hybrid DFT (HSE06) run on lanthanum copper iridium phosphide (LaCuIrP₂) (space group I4̄m2) finished: elastic stiffness coefficient c33 = 199.7 GPa, elastic stiffness coefficient c44 = 97.67 GPa, Poisson's ratio (Hill) = 0.272, longitudinal acoustic velocity (polycrystalline average) = 5.038 km/s, transverse acoustic velocity v_T in polycrystalline form = 2.818 km/s, θ_D from elastic constants = 366.7 K
DFT-PBEsol run on Mo-Pb compound MoPb₂ (space group I4/mcm) finished: elastic stiffness coefficient c33 = 212.3 GPa, elastic stiffness coefficient c44 = 63.33 GPa, highest Gamma-point phonon wavenumber of the calculated cell = 185.2 cm⁻¹, Poisson's ratio (Hill) = 0.249, longitudinal acoustic velocity (polycrystalline average) = 3.900 km/s, transverse acoustic velocity v_T in polycrystalline form = 2.253 km/s
hybrid DFT (HSE06) run on calcium nickel aluminum silicide (CaNiAlSi₂) (space group I4̄m2) finished: elastic stiffness coefficient c33 = 224.0 GPa, elastic stiffness coefficient c44 = 72.79 GPa, Poisson's ratio (Hill) = 0.237, longitudinal acoustic velocity (polycrystalline average) = 7.123 km/s, transverse acoustic velocity v_T in polycrystalline form = 4.182 km/s, θ_D from elastic constants = 543.0 K
DFT-PBEsol run on In-Ni-Sn compound InNiSn (space group P4₂/mmc) finished: elastic stiffness coefficient c33 = 147.0 GPa, elastic stiffness coefficient c44 = 29.68 GPa, Poisson's ratio (Hill) = 0.311, longitudinal acoustic velocity (polycrystalline average) = 4.038 km/s, transverse acoustic velocity v_T in polycrystalline form = 2.116 km/s, θ_D from elastic constants = 261.7 K
DFT-PBEsol run on Ba-Sr-Pd compound BaSr₃Pd (space group I4mm) finished: elastic stiffness coefficient c33 = 21.72 GPa, elastic stiffness coefficient c44 = 9.53 GPa, ħω_p (directional average) = 1.834 eV, intraband plasma energy for polarisation parallel to the basal plane = 1.662 eV, intraband plasma frequency ω_p (E ∥ c) = 2.138 eV, bulk resistivity × MFP, directional mean = 47.99 10⁻¹⁶ Ω m²
vdW-DF2 run on Ca2AsCl (space group P4/mmm) finished: elastic stiffness coefficient c33 = 123.9 GPa, elastic stiffness coefficient c44 = 23.65 GPa, Poisson's ratio (Hill) = 0.215, longitudinal acoustic velocity (polycrystalline average) = 5.223 km/s, transverse acoustic velocity v_T in polycrystalline form = 3.147 km/s, θ_D from elastic constants = 343.8 K
DFT-PBEsol run on Ru-Co-Ni-Al compound RuCoNiAl₃ (space group P4mm) finished: elastic stiffness coefficient c33 = 334.8 GPa, elastic stiffness coefficient c44 = 127.7 GPa, Poisson's ratio (Hill) = 0.256, longitudinal acoustic velocity (polycrystalline average) = 7.053 km/s, transverse acoustic velocity v_T in polycrystalline form = 4.038 km/s, θ_D from elastic constants = 581.5 K
DFT-PBEsol run on lanthanum platinum aluminum silicide (LaPtAlSi₂) (space group I4mm) finished: elastic stiffness coefficient c33 = 203.5 GPa, elastic stiffness coefficient c44 = 66.53 GPa, ħω_p (directional average) = 4.599 eV, intraband plasma energy for polarisation parallel to the basal plane = 4.996 eV, intraband plasma frequency ω_p (E ∥ c) = 3.680 eV, bulk resistivity × MFP, directional mean = 15.70 10⁻¹⁶ Ω m²
hybrid DFT (HSE06) run on La₄Pd₂Zn₂BC (space group I4/mmm) finished: elastic stiffness coefficient c33 = 183.7 GPa, elastic stiffness coefficient c44 = 22.69 GPa, Poisson's ratio (Hill) = 0.312, longitudinal acoustic velocity (polycrystalline average) = 4.143 km/s, transverse acoustic velocity v_T in polycrystalline form = 2.166 km/s, θ_D from elastic constants = 252.3 K
DFT (LDA) run on Zr-Pd-Au compound Zr₄PdAu (space group I422) finished: elastic stiffness coefficient c33 = 236.7 GPa, elastic stiffness coefficient c44 = 40.36 GPa, Poisson's ratio (Hill) = 0.400, longitudinal acoustic velocity (polycrystalline average) = 4.521 km/s, transverse acoustic velocity v_T in polycrystalline form = 1.848 km/s, θ_D from elastic constants = 231.2 K
DFT-PBEsol run on Sr-Zr-Pt compound SrZr₂Pt₂ (space group I4/mmm) finished: elastic stiffness coefficient c33 = 138.4 GPa, elastic stiffness coefficient c44 = 34.25 GPa, ħω_p (directional average) = 3.488 eV, intraband plasma energy for polarisation parallel to the basal plane = 3.714 eV, intraband plasma frequency ω_p (E ∥ c) = 2.985 eV, bulk resistivity × MFP, directional mean = 18.65 10⁻¹⁶ Ω m²
DFT-PBEsol run on Sr-Au-Zn-Ga compound SrAu₂ZnGa (space group I4̄m2) finished: elastic stiffness coefficient c33 = 98.55 GPa, elastic stiffness coefficient c44 = 25.20 GPa, ħω_p (directional average) = 5.660 eV, intraband plasma energy for polarisation parallel to the basal plane = 6.305 eV, intraband plasma frequency ω_p (E ∥ c) = 4.073 eV, bulk resistivity × MFP, directional mean = 11.91 10⁻¹⁶ Ω m²
DFT-PBEsol run on lithium iron fluoride (LiFeF₆) (space group R3̄) finished: elastic stiffness coefficient c33 = 47.67 GPa, elastic stiffness coefficient c44 = 17.58 GPa, Poisson's ratio (Hill) = 0.138, longitudinal acoustic velocity (polycrystalline average) = 3.379 km/s, transverse acoustic velocity v_T in polycrystalline form = 2.189 km/s, θ_D from elastic constants = 313.6 K
DFT-PBEsol run on InAl₂SbAs₂ (space group P3m1) finished: elastic stiffness coefficient c33 = 114.0 GPa, elastic stiffness coefficient c44 = 27.11 GPa, Poisson's ratio (Hill) = 0.279, Vickers hardness H_V from an empirical formula = 4.628 GPa, longitudinal acoustic velocity (polycrystalline average) = 4.684 km/s, transverse acoustic velocity v_T in polycrystalline form = 2.594 km/s
DFT-PBEsol run on lanthanum nickel germanide (LaNiGe) (space group I4₁md) finished: elastic stiffness coefficient c33 = 152.1 GPa, elastic stiffness coefficient c44 = 27.51 GPa, ħω_p (directional average) = 2.652 eV, intraband plasma energy for polarisation parallel to the basal plane = 2.879 eV, intraband plasma frequency ω_p (E ∥ c) = 2.125 eV, bulk resistivity × MFP, directional mean = 22.73 10⁻¹⁶ Ω m²
DFT (r2SCAN) run on calcium silver antimonide (CaAg₄Sb₂) (space group R3̄m) finished: elastic stiffness coefficient c33 = 79.56 GPa, elastic stiffness coefficient c44 = 11.30 GPa, Poisson's ratio (Hill) = 0.379, longitudinal acoustic velocity (polycrystalline average) = 3.268 km/s, transverse acoustic velocity v_T in polycrystalline form = 1.442 km/s, θ_D from elastic constants = 172.0 K
DFT-PBEsol run on magnesium niobium oxide (Mg₄Nb₂O₉) (space group P6₃/m) finished: elastic stiffness coefficient c33 = 176.2 GPa, elastic stiffness coefficient c44 = 49.70 GPa, Poisson's ratio (Hill) = 0.281, longitudinal acoustic velocity (polycrystalline average) = 7.067 km/s, transverse acoustic velocity v_T in polycrystalline form = 3.903 km/s, θ_D from elastic constants = 581.3 K
DFT-PBEsol run on BaMgCu (space group P4/nmm) finished: elastic stiffness coefficient c33 = 17.02 GPa, elastic stiffness coefficient c44 = 12.78 GPa, Poisson's ratio (Hill) = 0.255, longitudinal acoustic velocity (polycrystalline average) = 2.777 km/s, transverse acoustic velocity v_T in polycrystalline form = 1.593 km/s, θ_D from elastic constants = 172.9 K
DFT-PBEsol run on Ba-La-Au-Sn compound BaLaAu₂Sn₂ (space group P3̄m1) finished: elastic stiffness coefficient c33 = 58.52 GPa, elastic stiffness coefficient c44 = 24.08 GPa, Poisson's ratio (Hill) = 0.277, longitudinal acoustic velocity (polycrystalline average) = 3.238 km/s, transverse acoustic velocity v_T in polycrystalline form = 1.797 km/s, θ_D from elastic constants = 197.2 K
DFT-PBEsol run on chromium sulfide (Cr₆S) (space group P3̄1m) finished: elastic stiffness coefficient c33 = 243.0 GPa, elastic stiffness coefficient c44 = 85.86 GPa, Poisson's ratio (Hill) = 0.366, longitudinal acoustic velocity (polycrystalline average) = 6.644 km/s, transverse acoustic velocity v_T in polycrystalline form = 3.054 km/s, θ_D from elastic constants = 448.1 K
DFT-PBEsol run on RbMg₄P₂Bi (space group P4/mmm) finished: elastic stiffness coefficient c33 = 38.38 GPa, elastic stiffness coefficient c44 = 0.82 GPa
hybrid DFT (HSE06) run on Zr-Pd-Li compound Zr₄PdLi (space group P4/mmm) finished: elastic stiffness coefficient c33 = 67.80 GPa, elastic stiffness coefficient c44 = 54.84 GPa, Poisson's ratio (Hill) = 0.287, longitudinal acoustic velocity (polycrystalline average) = 4.336 km/s, transverse acoustic velocity v_T in polycrystalline form = 2.370 km/s, θ_D from elastic constants = 286.7 K
DFT-PBEsol run on zirconium hafnium niobium nitride (ZrHf₂NbN₄) (space group P4/mmm) finished: elastic stiffness coefficient c33 = 616.2 GPa, elastic stiffness coefficient c44 = 115.6 GPa, Poisson's ratio (Hill) = 0.261, longitudinal acoustic velocity (polycrystalline average) = 6.791 km/s, transverse acoustic velocity v_T in polycrystalline form = 3.863 km/s, θ_D from elastic constants = 569.9 K
hybrid DFT (HSE06) run on Lu-Rh-Ni compound Lu₂RhNi (space group P4/mmm) finished: elastic stiffness coefficient c33 = 166.1 GPa, elastic stiffness coefficient c44 = 47.47 GPa, Poisson's ratio (Hill) = 0.318, longitudinal acoustic velocity (polycrystalline average) = 3.856 km/s, transverse acoustic velocity v_T in polycrystalline form = 1.991 km/s, θ_D from elastic constants = 251.5 K
DFT-PBEsol run on Sr2HgO3 (space group I4/mmm) finished: elastic stiffness coefficient c33 = 180.0 GPa, elastic stiffness coefficient c44 = 43.59 GPa, Poisson's ratio (Hill) = 0.291, longitudinal acoustic velocity (polycrystalline average) = 4.683 km/s, transverse acoustic velocity v_T in polycrystalline form = 2.541 km/s, θ_D from elastic constants = 334.8 K
DFT-PBEsol run on scandium zinc indium silicide (Sc₃ZnIn₃Si₂) (space group P6̄2m) finished: elastic stiffness coefficient c33 = 131.0 GPa, elastic stiffness coefficient c44 = 42.59 GPa, Poisson's ratio (Hill) = 0.296, longitudinal acoustic velocity (polycrystalline average) = 4.907 km/s, transverse acoustic velocity v_T in polycrystalline form = 2.640 km/s, θ_D from elastic constants = 327.9 K
DFT-PBEsol run on InAl₄P₄Sb (space group R3m) finished: elastic stiffness coefficient c33 = 143.4 GPa, elastic stiffness coefficient c44 = 32.88 GPa, Poisson's ratio (Hill) = 0.279, Vickers hardness H_V from an empirical formula = 5.755 GPa, longitudinal acoustic velocity (polycrystalline average) = 6.061 km/s, transverse acoustic velocity v_T in polycrystalline form = 3.356 km/s
optB88-vdW run on lithium zinc aluminum selenide (LiZn₂AlSe₄) (space group I4̄) finished: elastic stiffness coefficient c33 = 67.09 GPa, elastic stiffness coefficient c44 = 28.37 GPa, Poisson's ratio (Hill) = 0.307, longitudinal acoustic velocity (polycrystalline average) = 4.287 km/s, transverse acoustic velocity v_T in polycrystalline form = 2.261 km/s, θ_D from elastic constants = 262.2 K
DFT-PBEsol run on In₃AlPSb₃ (space group P3m1) finished: elastic stiffness coefficient c33 = 99.08 GPa, elastic stiffness coefficient c44 = 18.66 GPa, Poisson's ratio (Hill) = 0.307, Vickers hardness H_V from an empirical formula = 3.235 GPa, longitudinal acoustic velocity (polycrystalline average) = 3.856 km/s, transverse acoustic velocity v_T in polycrystalline form = 2.033 km/s
DFT-PBEsol run on HfV5 (space group P-3m1) finished: elastic stiffness coefficient c33 = 211.8 GPa, elastic stiffness coefficient c44 = 56.23 GPa, ħω_p (directional average) = 4.333 eV, intraband plasma energy for polarisation parallel to the basal plane = 4.083 eV, intraband plasma frequency ω_p (E ∥ c) = 4.793 eV, bulk resistivity × MFP, directional mean = 7.445 10⁻¹⁶ Ω m²
DFT-PBEsol run on W-Co-Ni compound WCo₂Ni (space group P4/mmm) finished: elastic stiffness coefficient c33 = 436.9 GPa, elastic stiffness coefficient c44 = 187.5 GPa, Poisson's ratio (Hill) = 0.284, longitudinal acoustic velocity (polycrystalline average) = 6.123 km/s, transverse acoustic velocity v_T in polycrystalline form = 3.364 km/s, θ_D from elastic constants = 497.6 K
hybrid DFT (HSE06) run on Ca-Cu-Ag compound Ca₃CuAg₂ (space group P4/mmm) finished: elastic stiffness coefficient c33 = 44.80 GPa, elastic stiffness coefficient c44 = 13.88 GPa, Poisson's ratio (Hill) = 0.331, longitudinal acoustic velocity (polycrystalline average) = 3.406 km/s, transverse acoustic velocity v_T in polycrystalline form = 1.711 km/s, θ_D from elastic constants = 194.1 K